crystal, space group, case, observed, functional, result
scandium monotelluride (ScTe), Fm-3m, -, -, r2SCAN meta-GGA, total magnetic moment per atom 0.00 μB/atom
NiTi2O5, Cmcm, -, -, r2SCAN meta-GGA, E_f -2.76 eV per atom
Hf2TiO6, Pbcn, temperature: 300, -, Boltzmann equation in the hybrid HSE06, "Tr(κph)/3 at room temperature at the HSE06 level 4.27 W/(m·K); lattice thermal conductivity along the least conductive direction at room temperature (BTE, HSE06) 3.01 W/(m·K); HSE06 Boltzmann-transport lattice thermal conductivity anisotropy (highest/lowest direction) at room temperature 1.66; mean fractional phonon linewidth ⟨Γ/ω⟩ at room temperature from HSE06 2.1 %; proportion of lattice thermal conductivity due to interband phonon tunnelling at room temperature (Boltzmann transport, HSE06) 14.42 %"
NaAgF4, I4/mcm, wavelength: 193, -, "HSE06 with independent particles, at long wavelengths", independent-particle refractive index n(λ → ∞) from the HSE06 band structure 1.68; static-limit birefringence Δn(0) at the HSE06 independent-particle level 0.153
AgBiS2, C2/c, -, AgBiS2 (phase not stated): band gap = 0.9 eV (reflectivity), HSE06 hybrid DFT, calculated Eg 1.73 eV
In3PO4, P6_3, -, -, r2SCAN+rVV10, average volume per atom 17.2 Å3/atom
K3(O2)I, P4/mmm, -, -, HSEsol, calculated Eg 2.65 eV
chalcopyrite magnesium silicon phosphide, -, temperature: 300, -, HSE06 hybrid DFT, "lattice contribution to the thermal conductivity at room temperature, maximum over all directions (Boltzmann transport, HSE06) 26.48 W/(m·K); orientation-averaged phonon thermal conductivity at room temperature excluding phonon-isotope scattering (BTE with the HSE06 hybrid functional) 26.71 W/(m·K); relative contribution of four-phonon processes to the scattering of heat-carrying modes at room temperature, from the Boltzmann transport equation with HSE06 6.7 %; phonon MFP at 50% of cumulative κL at room temperature from the HSE06 Boltzmann transport equation 195.4 nm; lattice contribution to the a-axis thermal conductivity at room temperature (HSE06 + BTE) 26.48 W/(m·K); lattice thermal conductivity κb at room temperature from HSE06 BTE calculations 26.48 W/(m·K)"